With LDA, we obtain for Li2MgPb in Fm-3m, no. 225 a K_0 of 37 GPa.